Si(100) (2×1) reconstructed surface with every dimer atom capped by one H, reaction Si-H* + Hf(MeCp)2Me(OMe) → Si-OMe* + HfH(MeCp)2Me (Hf(MeCp)2Me(OMe) = methoxo(methyl)bis(methylcyclopentadienyl)hafnium), 1.18 nm² periodic slab, gas held at 10 Pa; transition-state theory on rev-vdW-DF2//r2SCAN+rVV10 (remark: this method missed its lab check on sticking probabilities; a higher saddle may lie on the way; an unconfirmed saddle; from a constrained structure, not a true saddle); log10 of the rate constant of the reaction from the adsorbed state in s⁻¹ (250 °C) -3.1
clean TiN (100) facet, reaction [C7H8N]* + MoO2Cl2 → Cl* + [C7H8N]MoO2Cl at a full inhibitor layer of p-toluidine (bound by toluidine → C7H8N* + ½ H2; 5.6 per nm²), less one molecule per cell,, 1.78 nm² periodic slab, gas held at 10 Pa; transition-state theory on optB88-vdW//r2SCAN+rVV10 (remark: not checked against measurements; from a constrained structure, not a true saddle; the top may be a constrained point on the way into the layer; with estimated vibrations); log10 of the rate constant of the reaction from the adsorbed state in s⁻¹ (400 °C) -4.3